Relaxed structures from a DFT study of B on C's site next to interstitial F in SiC (P63mc); 4H polytype

They can include metastable forms, forms that only their symmetry keeps from distorting, and reference structures, such as a clean host or a free molecule. Many lattices were held, and may come from another functional. Learned potentials proposed many of the starting structures, and made any amorphous part.

A supercell with the defect (1 B, 47 C, 1 F and 48 Si atoms, charge +2), relaxed in r2SCAN:
97
Lattice="9.2337 5.3311 0 -9.2337 5.3311 0 0 5.3311 10.0772" pbc="T T T"
Si -1.56 2.648 0.011
Si -3.069 5.327 0
Si 6.153 5.329 -0.001
Si 0.004 5.36 0.01
F 2.239 2.273 1.387
C -1.624 2.67 1.894
C -6.115 5.262 1.885
C -3.075 5.329 1.892
C 6.149 5.326 1.889
C -0.05 5.408 1.897
C 3.096 5.354 1.886
C -4.532 7.994 1.88
C -1.526 8.015 1.883
C 1.54 8.005 1.893
C 4.606 7.977 1.882
C -0.008 10.634 1.888
B 1.187 2.87 2.095
Si -4.576 4.384 2.522
Si -1.55 4.446 2.532
Si 4.623 4.443 2.529
Si -3.006 7.102 2.522
Si 3.08 7.128 2.523
Si 6.111 7.092 2.523
Si -0.009 7.16 2.531
Si -1.554 9.761 2.521
Si 1.538 9.767 2.537
Si -0.206 1.683 2.598
Si 1.514 4.67 2.592
Si -5.791 6.901 2.592
C -1.544 4.438 4.418
C -6.162 7.116 4.371
C -3.075 7.106 4.414
C -0.004 7.121 4.434
C 3.072 7.115 4.428
C 6.146 7.103 4.412
C -4.619 9.775 4.412
C -1.546 9.772 4.416
C 1.531 9.773 4.434
C 4.619 9.771 4.412
C 1.531 4.483 4.462
C -0.043 12.423 4.465
Si -3.077 5.331 5.043
Si -0.026 5.343 5.049
Si 3.091 5.34 5.047
Si -7.723 8.011 5.018
Si -4.601 8.015 5.041
Si -1.547 8.003 5.043
Si 4.622 7.994 5.033
Si -3.08 10.665 5.041
Si 3.073 10.651 5.03
Si 1.535 7.997 5.053
Si 7.667 7.999 5.06
Si -0.017 10.652 5.059
C -0.023 5.321 6.919
C -4.617 7.995 6.919
C -1.554 7.995 6.93
C 4.638 7.993 6.91
C -6.137 10.65 6.917
C -3.079 10.662 6.927
C -0.006 10.667 6.937
C 3.083 10.69 6.9
C 6.156 10.664 6.927
C -1.546 13.327 6.936
C 1.54 13.324 6.906
C 1.542 7.995 7.017
Si 1.537 6.132 7.5
Si -6.154 8.872 7.547
Si -0.061 8.916 7.531
Si 3.154 8.932 7.494
Si -1.548 6.219 7.563
Si -3.089 8.892 7.56
Si 6.166 8.893 7.558
Si -4.61 11.551 7.553
Si -1.55 11.558 7.564
Si 1.537 11.558 7.552
Si 4.626 11.559 7.553
Si -0.005 14.207 7.552
C 1.545 6.165 9.391
Si 1.563 7.985 9.365
C -6.152 8.875 9.441
C 3.13 8.913 9.385
C 6.167 8.889 9.448
C -4.611 11.55 9.449
C 4.618 11.549 9.446
C 1.541 11.554 9.449
C 0.006 14.218 9.447
C -1.54 6.219 9.457
C -3.078 8.885 9.453
C -0.014 8.892 9.475
C -1.538 11.551 9.455
Si -6.131 10.638 10.05
Si 3.077 10.677 10.068
Si 9.225 10.658 10.07
Si -4.582 13.32 10.051
Si -1.529 13.331 10.07
Si 1.541 13.333 10.075
Si 4.618 13.32 10.069

A supercell with the defect (1 B, 47 C, 1 F and 48 Si atoms, charge +2), relaxed in HSE06:
97
Lattice="9.2337 5.3311 0 -9.2337 5.3311 0 0 5.3311 10.0772" pbc="T T T"
Si -1.56 2.648 0.011
Si -3.069 5.327 -0.001
Si 0.004 5.36 0.01
F 2.231 2.276 1.388
C -1.625 2.67 1.895
C -6.115 5.261 1.884
C -3.075 5.329 1.892
C 6.15 5.326 1.889
C -0.05 5.408 1.898
C 3.096 5.355 1.886
C -4.533 7.994 1.879
C -1.526 8.015 1.882
C 1.54 8.005 1.893
C 4.605 7.977 1.881
C -0.009 10.634 1.888
B 1.191 2.868 2.094
Si -4.576 4.383 2.521
Si -1.55 4.446 2.532
Si 4.623 4.444 2.529
Si -3.005 7.102 2.521
Si 3.08 7.129 2.523
Si 6.11 7.093 2.523
Si -0.01 7.16 2.531
Si -1.555 9.761 2.521
Si 1.537 9.766 2.538
Si -0.21 1.683 2.6
Si 1.514 4.674 2.595
Si -5.783 6.896 2.596
C -1.544 4.438 4.418
C -6.161 7.116 4.372
C -3.075 7.106 4.413
C -0.004 7.121 4.433
C 3.072 7.115 4.427
C 6.146 7.103 4.412
C -4.619 9.775 4.412
C -1.546 9.772 4.416
C 1.531 9.773 4.434
C 4.619 9.772 4.411
C 1.531 4.483 4.463
C -0.043 12.423 4.466
Si -3.077 5.331 5.042
Si -0.026 5.343 5.049
Si 3.091 5.34 5.047
Si -7.724 8.012 5.018
Si -4.601 8.015 5.042
Si -1.547 8.003 5.042
Si 4.622 7.994 5.032
Si -3.08 10.665 5.04
Si 3.073 10.651 5.03
Si 1.535 7.997 5.054
Si 7.667 7.999 5.06
Si -0.017 10.652 5.059
C -0.023 5.321 6.919
C -4.617 7.995 6.919
C -1.554 7.995 6.93
C 4.638 7.993 6.909
C -6.136 10.65 6.918
C -3.078 10.662 6.927
C -0.006 10.667 6.939
C 3.083 10.69 6.901
C 6.156 10.664 6.926
C -1.546 13.327 6.937
C 1.541 13.324 6.906
C 1.542 7.995 7.013
Si 1.537 6.134 7.498
Si -6.154 8.873 7.547
Si -0.059 8.915 7.531
Si 3.153 8.931 7.493
Si -1.548 6.219 7.563
Si -3.088 8.892 7.56
Si 6.166 8.893 7.557
Si -4.61 11.551 7.552
Si -1.55 11.558 7.563
Si 1.537 11.558 7.553
Si 4.626 11.559 7.553
Si -0.005 14.207 7.551
C 1.545 6.165 9.39
Si 1.565 7.983 9.379
C -6.152 8.875 9.441
C 3.131 8.913 9.384
C 6.168 8.89 9.447
C -4.61 11.55 9.448
C 4.618 11.549 9.446
C 1.541 11.555 9.449
C 0.007 14.218 9.446
C -1.54 6.219 9.456
C -3.077 8.886 9.453
C -0.012 8.891 9.476
C -1.537 11.551 9.455
Si -6.13 10.638 10.049
Si -4.581 13.32 10.05
Si 3.078 10.678 10.067
Si 6.153 10.66 10.076
Si 9.224 10.657 10.069
Si -1.529 13.331 10.069
Si 1.542 13.333 10.075
Si 4.619 13.32 10.069

A supercell with the defect (1 B, 47 C, 1 F and 48 Si atoms, charge +2), relaxed in PBEsol:
97
Lattice="9.2337 5.3311 0 -9.2337 5.3311 0 0 5.3311 10.0772" pbc="T T T"
Si -1.559 2.648 0.012
Si -3.07 5.328 0
Si 0.005 5.358 0.011
F 2.229 2.285 1.339
C -1.621 2.671 1.895
C -6.121 5.262 1.883
C -3.076 5.329 1.892
C 6.151 5.326 1.888
C -0.05 5.405 1.898
C 3.101 5.356 1.884
C -4.535 7.998 1.877
C -1.527 8.014 1.881
C 1.54 8.003 1.893
C 4.606 7.978 1.88
C -0.008 10.629 1.887
B 1.195 2.866 2.092
Si -4.577 4.385 2.522
Si -1.549 4.445 2.533
Si 4.624 4.445 2.529
Si -3.007 7.101 2.523
Si 3.08 7.129 2.524
Si 6.112 7.092 2.524
Si -0.009 7.159 2.533
Si -1.555 9.761 2.521
Si 1.536 9.765 2.538
Si -0.203 1.677 2.602
Si 1.521 4.671 2.597
Si -5.783 6.897 2.604
C -1.545 4.438 4.418
C -6.164 7.118 4.379
C -3.077 7.106 4.414
C -0.005 7.121 4.433
C 3.072 7.115 4.426
C 6.146 7.103 4.411
C -4.619 9.776 4.412
C -1.546 9.772 4.416
C 1.529 9.772 4.434
C 4.617 9.773 4.411
C 1.53 4.484 4.467
C -0.043 12.423 4.469
Si -3.079 5.331 5.043
Si -0.029 5.344 5.049
Si 3.092 5.341 5.047
Si -7.726 8.013 5.019
Si -4.601 8.018 5.043
Si -1.548 8.003 5.043
Si 4.621 7.995 5.031
Si -3.08 10.665 5.041
Si 3.07 10.651 5.03
Si 1.534 7.997 5.056
Si 7.666 8 5.061
Si -0.018 10.651 5.062
C -0.026 5.321 6.919
C -4.617 7.995 6.92
C -1.554 7.995 6.931
C 4.639 7.992 6.908
C -6.135 10.649 6.918
C -3.079 10.662 6.927
C -0.005 10.667 6.941
C 3.082 10.693 6.9
C 6.155 10.664 6.926
C -1.546 13.327 6.937
C 1.54 13.325 6.906
C 1.542 7.995 7.01
Si 1.536 6.135 7.496
Si -6.155 8.873 7.547
Si -0.057 8.913 7.533
Si 3.151 8.931 7.49
Si -1.549 6.219 7.564
Si -3.089 8.893 7.561
Si 6.165 8.893 7.557
Si -4.61 11.552 7.553
Si -1.55 11.558 7.564
Si 1.536 11.559 7.554
Si 4.626 11.559 7.553
Si -0.005 14.207 7.551
C 1.544 6.159 9.387
Si 1.568 7.982 9.394
C -6.152 8.873 9.441
C 3.136 8.917 9.38
C 6.169 8.89 9.447
C 4.619 11.55 9.446
C -4.611 11.55 9.449
C 0.007 14.216 9.446
C -1.54 6.219 9.457
C -3.077 8.886 9.454
C -0.013 8.891 9.479
C -1.538 11.55 9.455
C 1.541 11.554 9.45
Si -6.132 10.637 10.049
Si -4.581 13.322 10.049
Si -4.614 7.99 10.069
Si 3.079 10.677 10.067
Si 6.154 10.66 10.076
Si 9.225 10.656 10.069
Si -1.528 13.33 10.069
Si 1.542 13.331 10.076

A supercell with the defect (1 B, 47 C, 1 F and 48 Si atoms, charge +2), relaxed in RPBE:
97
Lattice="9.2337 5.3311 0 -9.2337 5.3311 0 0 5.3311 10.0772" pbc="T T T"
Si -1.558 2.648 0.011
Si -3.07 5.328 -0.001
Si 0.005 5.358 0.01
F 2.223 2.286 1.345
C -1.622 2.671 1.894
C -6.121 5.261 1.882
C -3.076 5.329 1.892
C 6.151 5.326 1.888
C -0.051 5.406 1.897
C 3.1 5.354 1.884
C -4.534 7.998 1.877
C -1.526 8.014 1.881
C 1.54 8.003 1.893
C 4.606 7.977 1.88
C -0.006 10.631 1.887
B 1.188 2.87 2.107
Si -4.576 4.385 2.522
Si -1.549 4.445 2.533
Si 4.624 4.445 2.529
Si -3.006 7.101 2.522
Si 3.08 7.128 2.524
Si 6.112 7.092 2.524
Si -0.009 7.159 2.533
Si -1.554 9.762 2.521
Si 1.537 9.765 2.539
Si -0.206 1.678 2.604
Si 1.519 4.674 2.6
Si -5.78 6.895 2.605
C -1.545 4.438 4.418
C -6.165 7.119 4.378
C -3.077 7.106 4.413
C -0.005 7.121 4.433
C 3.072 7.115 4.427
C 6.146 7.103 4.411
C -4.619 9.776 4.412
C -1.546 9.772 4.415
C 1.529 9.773 4.434
C 4.618 9.773 4.411
C 1.531 4.485 4.469
C -0.043 12.422 4.471
Si -3.078 5.331 5.043
Si -0.029 5.344 5.049
Si 3.092 5.341 5.048
Si -7.726 8.013 5.018
Si -4.601 8.017 5.043
Si -1.548 8.003 5.043
Si 4.622 7.995 5.031
Si -3.08 10.665 5.041
Si 3.071 10.652 5.03
Si 1.534 7.997 5.056
Si 7.666 8 5.061
Si -0.018 10.65 5.062
C -0.027 5.321 6.919
C -4.617 7.995 6.92
C -1.555 7.994 6.93
C 4.64 7.992 6.908
C -6.134 10.649 6.918
C -3.078 10.662 6.927
C -0.005 10.667 6.94
C 3.082 10.693 6.9
C 6.155 10.664 6.926
C -1.546 13.327 6.938
C 1.54 13.325 6.906
C 1.542 7.995 7.011
Si 1.536 6.133 7.496
Si -6.155 8.873 7.547
Si -0.059 8.914 7.533
Si 3.153 8.932 7.49
Si -1.549 6.219 7.564
Si -3.088 8.893 7.561
Si 6.166 8.893 7.557
Si -4.609 11.552 7.553
Si -1.55 11.557 7.564
Si 1.536 11.558 7.554
Si 4.626 11.559 7.553
Si -0.005 14.207 7.552
C 1.544 6.158 9.386
Si 1.567 7.982 9.381
C -6.151 8.873 9.441
C 3.136 8.918 9.379
C 6.17 8.89 9.447
C 4.619 11.55 9.446
C -4.611 11.55 9.449
C 1.541 11.554 9.45
C 0.007 14.216 9.446
C -1.539 6.219 9.457
C -3.077 8.886 9.453
C -0.013 8.891 9.477
C -1.537 11.55 9.455
Si -6.132 10.636 10.048
Si -4.58 13.322 10.048
Si -4.614 7.989 10.068
Si 3.079 10.677 10.067
Si 6.154 10.66 10.075
Si 9.225 10.657 10.069
Si -1.528 13.33 10.069
Si 1.542 13.331 10.075
